formula  space group  system  theory  remark  V/N [Å³ per atom]
Ge1 Mn3 Nb2  R-3m  -  HISS  doubtful  16.5
Ag2 S4 W1  I-42m  -  r2SCAN+rVV10  -  24.0
ordered Hf0.5Zr2.5Rh2Cu  I4mm  ε_biax = +1.5% in the (110) plane  DFT (r2SCAN)  -  17.6
Al3 B1 N3 P1  Amm2  -  DFT (LDA)  -  10.8
Sc2 Se3  R-3c  -  DFT (r2SCAN)  -  24.4
ordered Ba0.5Ca0.5HN  I41md  -  PBEsol+D3  -  14.1
Al5 As1 Ga1 P5  Cm  ε_biax = +1% in the (001) plane  DFT (PBEsol)  -  21.1
Al2 Y1  P6/mmm  -  TPSS  -  20.7